Computed values

Within r²SCAN+U+rVV10, K₂Tl₂MnCl₆ (C2/m) is found to have a dNN(Mn–Cl) of 2.56 Å, a dNN(K–Cl) of 3.06 Å and a dNN(Tl–Cl) of 3.09 Å.
Within r²SCAN, Ti₄TaGe₃ (I4/mcm) is found to have a spectral reflectance R(λ) at 450 nm of 48 %, a spectral reflectance R(λ) at 550 nm of 46 %, a spectral reflectance R(λ) at 633 nm of 47 % and a spectral reflectance R(λ) at 650 nm of 48 %.
Within r²SCAN, NiIrCu (Cmcm) is found to have an unsigned on-site spin magnetic moment (Ni, w/ SOC) of 0.39 μB and an unsigned on-site spin magnetic moment (Ir, w/ SOC) of 0.29 μB.
Within r²SCAN, TiVFeRu (P4mm) is found to have a dNN(V–Fe) of 2.53 Å, a dNN(V–Ru) of 2.59 Å and a dNN(Ti–Fe) of 2.60 Å.
Within HSE, MgCoMn₃O₈ (R3̄m) is found to have a largest magnitude of the magnetisation integrated over one Mn-centred atomic sphere of 2.70 μB and a largest magnitude of the magnetisation integrated over one Co-centred atomic sphere of 2.61 μB.
Within r²SCAN+rVV10 shifted to the HSE06 gap, Rb₂NpPuBr₈ (P1̄) is found to have a n∞ of 1.74, an ion-clamped dielectric constant of 3.04, an index of refraction n for 589 nm light of 1.78, an optical birefringence (λ → ∞) of 0.081, a Δn at 589 nm of 0.106 and a lowest photon energy with direct absorption coefficient α_dir ≥ 1 μm⁻¹ of 2.81 eV.
KGa(SeO4)2 (C2/m) was studied in r²SCAN shifted to the HSE06 gap, where its refractive index n at 589 nm for polarisation normal to (100) equals 1.69, its refractive index at 589 nm for light polarized along b equals 1.69 and its refractive index along the c axis at 589 nm equals 1.73.
Within r²SCAN, ordered Ca₂Mg₀.₅Zn₀.₅ (P4/mmm) is found to have a ρλ along the worst axis of 15.5 ×10⁻¹⁶ Ω m².
Ba3Sn2As4 (C2/c) was studied in r²SCAN+rVV10 shifted to the HSE06 gap, where its calculated onset energy in excess of the band gap Eg equals 0.32 eV, its lowest photon energy with direct absorption coefficient α_dir ≥ 10 μm⁻¹ equals 1.88 eV, its α_direct at λ = 589 nm equals 13 per μm and its photovoltaic efficiency limit of a 0.5 μm film from direct optical transitions equals 23.4 %.
ErMoO4Cl (C2/m) was studied in r²SCAN, where its elastic stiffness constant C44 equals 16.7 GPa, its elastic stiffness constant C55 equals 38.8 GPa, its elastic stiffness constant C66 equals 4.9 GPa, its elastic stiffness constant C15 equals 9.5 GPa, its elastic stiffness constant C25 equals -2.9 GPa and its elastic stiffness constant C35 equals -4.3 GPa.
Sr2NbN3 (Cmc21) was studied in r²SCAN, where its mean Bader basin volume V_Bader of Sr equals 19.2 Å3, its mean Bader basin volume V_Bader of Nb equals 12.6 Å3 and its mean Bader basin volume V_Bader of N equals 20.6 Å3.
NbV2Ru (Fm-3m) was studied in r²SCAN, where its average volume per atom equals 14.2 Å³/atom.
Cu(HSeO₃)₂ (P2₁/c) was studied in r²SCAN, where its shear modulus μ equals 17.7 GPa, its elastic modulus (E) equals 45.1 GPa, its Poisson ratio equals 0.28, its theoretical density equals 3.83 g/cm3, its bulk modulus (K) equals 27.6 GPa and its universal anisotropy index (5G_V/GR + KV/KR − 6) equals 2.0.
NaCeSeS (R3m) was studied in r²SCAN+rVV10, where its opposite-spin valence band edge below the VBM equals 1.79 eV and its opposite-spin conduction band edge above the CBM equals 0.20 eV.
Pd₅ZnAl₂ (Pbam) was studied in r²SCAN, where its absorption cross section per unit volume of a small sphere in water from 400 to 700 nm equals 19 μm²/μm³ and its absorption cross section per unit volume of a small sphere in water from 700 to 1350 nm equals 3.6 μm²/μm³.
As₂TeSe₂ (R3̄m) was studied in HSE, where its calculated minimum direct band gap equals 0.59 eV, its calculated band gap in the presence of spin-orbit coupling equals 0.53 eV and its calculated SOC-corrected minimum direct gap equals 0.53 eV. In experiments on As2TeSe2 (amorphous), the optical gap is 1.01 eV (optical absorption edge).
Within r²SCAN, Ti₂NbSb₂ (Cmc2₁) is found to have a PDOS(EF) of titanium 3d orbitals per eV per atom of Ti of 1.31, a PDOS(EF) of niobium 4d orbitals per eV per atom of Nb of 0.83, a PDOS(EF) of antimony 5s orbitals per eV per atom of Sb of 0.012 and a PDOS(EF) of antimony 5p orbitals per eV per atom of Sb of 0.14.
Within HSE, KBa₂USe₅ (Immm) is found to have a calculated energy gap of 1.58 eV.
Within r²SCAN+rVV10, Mg₂In₂Se₄S (P3̄m1) is found to have a mean Bader basin volume V_Bader of Mg of 6.1 Å3, a mean Bader basin volume V_Bader of In of 20.4 Å3, a mean Bader basin volume V_Bader of Se of 34.5 Å3 and a mean Bader basin volume V_Bader of S of 32.6 Å3.
Mg₃Si₉B₃₆C (R3m) was studied in r²SCAN, where its heat of formation equals -0.14 eV per atom.
Au2Zn8Sn (C2/m) was studied in r²SCAN, where its absorption cross section per unit volume of a small sphere in water from 400 to 700 nm equals 5.5 μm²/μm³ and its absorption cross section per unit volume of a small sphere in water from 700 to 1350 nm equals 1.2 μm²/μm³.
Within r²SCAN, Zr₆NbPd₅ (Immm) is found to have an ε″ (interband, 0.5 eV) of 107, an ε″ (interband, 0.75 eV) of 60, an ε″ (interband, 1 eV) of 44, an ε″ (interband, 1.25 eV) of 37, an ε″ (interband, 1.5 eV) of 28 and an ε″ (interband, 2 eV) of 15.
Within r²SCAN+rVV10, BaGa₂Bi₂ (I4/mmm) is found to have a calculated energy gap of 0.00 eV.
Within r²SCAN, Ca3Pd2Al9 (Immm) is found to have an ε″ (interband, 0.5 eV) of 33, an ε″ (interband, 0.75 eV) of 41, an ε″ (interband, 1 eV) of 39, an ε″ (interband, 1.25 eV) of 39, an ε″ (interband, 1.5 eV) of 30 and an ε″ (interband, 2 eV) of 21.
AsCl5 (Pmmn) was studied in r²SCAN+rVV10, where its Vzz at the As nucleus equals -2.52 ×10²¹ V/m², its quadrupole asymmetry parameter for arsenic equals 0.56, its magnitude of the As quadrupole coupling constant equals 18.9 MHz and its highest NQR transition frequency for As equals 9.93 MHz.
C₇H₈AgN₅O₃ (P1̄) was studied in r²SCAN+rVV10, where its effective mass of electrons equals 6.20 m0.
Within r²SCAN+U, BiMg₂MnO₆ (R3) is found to have a Bi local moment of -0.09 μB and a Mn local moment of 2.59 μB.
Within r²SCAN+rVV10, BaSrZn₂Bi₄ (I4mm) is found to have an ε″ (interband, 0.5 eV) of 22, an ε″ (interband, 0.75 eV) of 12, an ε″ (interband, 1 eV) of 4.5, an ε″ (interband, 1.25 eV) of 3.2, an ε″ (interband, 1.5 eV) of 4.5 and an ε″ (interband, 2 eV) of 9.4.
Within r²SCAN, YFeNiSi₂ (I4̄m2) is found to have an average volume per atom of 15.1 Å³/atom.
ZrAu₉ (C2/m) was studied in r²SCAN, where its density of states at the Fermi energy equals 0.35 per eV per atom.
C₄H₄FN₃O (P2₁/c) was studied in r²SCAN+SOC, where its spin-splitting energy ΔE (VB) equals 0.00 meV, its α (VB spin splitting) equals 0.00 eV Å, its spin-splitting energy ΔE (CB) equals 0.00 meV and its conduction-band spin-splitting coefficient α equals 0.00 eV Å.
CaLaFeSnO6 (Pc) was studied in r²SCAN+U shifted to the HSE06 gap, where its refractive index at 589 nm normal to the ab plane equals 2.11, its refractive index at 589 nm for light polarized along b equals 2.12 and its n (E ∥ a, λ = 589 nm) equals 2.13.